Relaxed structures from a DFT study of RuCp2 adsorbed on amorphous SiO2 with 4.1 F per nm²

They can include metastable forms and reference structures, such as a clean host or a free molecule. Learned potentials proposed many of the starting structures, and made any amorphous part.

A slab (C10F6H16O54RuSi29), relaxed in r2SCAN+rVV10 with the first 34 atoms held:
116
Lattice="12.0481 0 0 -0.1842 12.0409 0 0 0 31" pbc="T T F"
H 6.495 8.504 5
H 1.397 2.37 5.221
H 5.891 4.253 5.189
H 11.44 11.547 5.236
O 0.269 11.591 5.618
O 0.771 2.226 5.933
O 8.161 3.645 6.092
H 10.633 4.226 6.212
Si 6.606 3.958 6.436
Si 6.571 8.685 6.449
Si 0.771 0.764 6.654
O 7.192 10.182 6.744
H 2.94 4.14 6.884
Si 9.444 3.98 7.027
O 5.941 2.668 7.147
O 7.549 7.546 7.092
O 5.076 8.57 7.086
O 2.237 0.405 7.21
O 6.488 5.182 7.481
O 9.145 0.083 7.704
O 11.695 0.874 7.784
O 9.067 5.368 7.81
O 3.884 10.753 7.875
O 9.703 2.679 7.951
Si 7.654 6.183 7.968
Si 7.948 10.878 8
Si 3.326 0.06 8.346
Si 10.2 1.178 8.301
Si 4.285 9.267 8.312
O 8.806 9.659 8.647
O 2.967 8.441 8.835
O 6.863 11.426 9.101
O 5.329 9.28 9.562
O 2.308 11.819 9.685
Si 3.005 4.302 8.33
O 2.99 5.895 8.485
O 4.471 1.164 8.66
Si 5.356 2.519 8.662
O 4.377 3.751 8.985
O 1.791 3.592 9.132
O 7.299 6.464 9.515
Si 2.837 7.03 9.593
O 6.53 2.625 9.792
O 10.346 1.104 9.903
Si 9.185 9.478 10.221
O 1.403 6.815 10.326
O 11.73 3.298 10.546
O 10.666 10.016 10.496
O 4.125 7.042 10.594
Si 1.301 3.322 10.657
O 9.002 7.962 10.736
Si 7.106 11.494 10.708
O 9.044 3.184 10.766
Si 10.462 2.376 10.91
Si 4.967 8.405 10.924
Si 7.61 2.445 10.985
Si 7.654 7.088 10.952
Si 2.001 0.296 11.128
O 7.955 0.87 11.059
O 8.155 10.353 11.099
O 1.952 1.922 11.174
O 0.319 11.814 11.348
O 6.404 7.963 11.523
O 1.722 4.58 11.617
O 5.856 11.347 11.733
Si 1.195 6.111 11.785
Si 11.42 10.603 11.797
O 3.996 9.27 11.88
O 7.959 5.92 12.018
O 0.247 9.35 12.323
O 2.748 11.626 12.254
O 10.743 1.835 12.396
O 11.734 6.076 12.415
O 7.104 2.803 12.489
O 1.938 7.188 12.765
O 10.379 11.253 12.876
Si 3.357 10.296 12.962
H 4.212 2.084 13.321
Si 1.141 8.49 13.367
Si 5.917 11.356 13.375
Si 10.301 0.713 13.455
Si 8.525 5.713 13.501
F 9.189 4.285 13.595
Si 7.407 1.912 13.825
F 7.12 10.46 13.846
O 6.25 0.801 13.946
O 8.783 1.064 13.861
C 3.487 2.661 13.873
Si 11.264 6.539 13.914
O 9.669 6.79 13.871
O 2.268 9.52 13.888
O 4.546 10.756 13.943
H 4.484 4.657 14.091
H 1.805 1.206 14.178
C 2.209 2.197 14.314
C 3.628 4.024 14.276
O 0.053 7.847 14.396
F 7.357 5.801 14.535
F 11.191 0.858 14.742
C 1.555 3.273 14.988
C 2.433 4.402 14.966
F 11.529 5.398 14.959
F 7.328 2.862 15.065
H 0.577 3.234 15.437
H 2.234 5.368 15.407
Ru 3.389 2.771 16.045
H 5.664 0.995 16.51
C 4.924 1.58 17.032
H 3.235 0.132 17.288
H 5.921 3.57 17.263
C 3.636 1.122 17.445
C 5.06 2.943 17.434
C 2.974 2.203 18.104
C 3.855 3.328 18.097
H 1.984 2.175 18.531
H 3.646 4.298 18.52

A slab (C10F6H16O54RuSi29), relaxed in r2SCAN+rVV10 with the first 34 atoms held:
116
Lattice="12.0481 0 0 -0.1842 12.0409 0 0 0 31" pbc="T T F"
H 6.495 8.504 5
H 1.397 2.37 5.221
H 5.891 4.253 5.189
H 11.44 11.547 5.236
O 0.269 11.591 5.618
O 0.771 2.226 5.933
O 8.161 3.645 6.092
H 10.633 4.226 6.212
Si 6.606 3.958 6.436
Si 6.571 8.685 6.449
Si 0.771 0.764 6.654
O 7.192 10.182 6.744
H 2.94 4.14 6.884
Si 9.444 3.98 7.027
O 5.941 2.668 7.147
O 7.549 7.546 7.092
O 5.076 8.57 7.086
O 2.237 0.405 7.21
O 6.488 5.182 7.481
O 9.145 0.083 7.704
O 11.695 0.874 7.784
O 9.067 5.368 7.81
O 3.884 10.753 7.875
O 9.703 2.679 7.951
Si 7.654 6.183 7.968
Si 7.948 10.878 8
Si 3.326 0.06 8.346
Si 10.2 1.178 8.301
Si 4.285 9.267 8.312
O 8.806 9.659 8.647
O 2.967 8.441 8.835
O 6.863 11.426 9.101
O 5.329 9.28 9.562
O 2.308 11.819 9.685
Si 3.005 4.29 8.33
O 2.974 5.882 8.493
O 4.47 1.166 8.66
Si 5.359 2.518 8.663
O 4.382 3.752 8.986
O 1.801 3.545 9.121
O 7.296 6.458 9.515
Si 2.833 7.03 9.589
O 6.534 2.626 9.791
O 10.353 1.101 9.901
Si 9.179 9.473 10.223
O 1.394 6.825 10.314
O 11.735 3.292 10.55
O 10.663 9.996 10.504
Si 1.306 3.309 10.649
O 4.12 7.043 10.591
O 8.995 7.957 10.735
Si 7.105 11.497 10.709
O 9.051 3.184 10.761
Si 10.465 2.37 10.91
Si 4.964 8.402 10.923
O 7.968 0.87 11.043
Si 7.617 2.443 10.979
Si 7.649 7.082 10.953
Si 1.995 0.282 11.132
O 8.147 10.348 11.1
O 1.941 1.912 11.209
O 0.317 11.789 11.338
O 6.399 7.958 11.523
O 1.74 4.582 11.578
O 5.858 11.376 11.743
Si 1.205 6.108 11.767
Si 11.422 10.579 11.803
O 4.003 9.276 11.881
O 7.957 5.919 12.023
O 0.244 9.329 12.342
O 2.739 11.621 12.262
O 10.741 1.822 12.395
O 11.748 6.056 12.4
O 7.117 2.794 12.486
O 1.952 7.18 12.747
O 10.385 11.234 12.88
Si 3.355 10.29 12.967
H 3.542 2.373 13.302
Si 10.295 0.693 13.449
Si 1.153 8.466 13.373
Si 5.904 11.386 13.386
Si 8.545 5.7 13.495
F 9.213 4.273 13.56
O 8.766 1.015 13.83
Si 7.415 1.902 13.823
C 3.411 3.235 13.939
Si 11.285 6.499 13.907
O 9.693 6.771 13.868
O 2.275 9.502 13.892
F 7.109 10.494 13.859
O 4.538 10.768 13.948
O 6.22 0.832 13.97
H 5.461 4.143 14.003
C 4.429 4.164 14.311
O 0.08 7.797 14.404
H 1.227 3.166 14.458
C 2.186 3.655 14.545
F 7.392 5.777 14.548
F 11.175 0.859 14.741
F 11.537 5.323 14.918
F 7.42 2.864 15.056
C 3.843 5.154 15.156
C 2.455 4.844 15.299
H 4.359 5.99 15.601
H 1.74 5.396 15.887
Ru 3.623 3.196 16.099
H 4.199 0.333 16.211
C 4.077 1.199 16.843
H 6.154 2.027 16.988
H 1.883 1.189 17.297
C 5.112 2.095 17.253
C 2.85 1.651 17.42
C 4.526 3.099 18.082
C 3.128 2.825 18.185
H 5.049 3.918 18.551
H 2.409 3.404 18.744
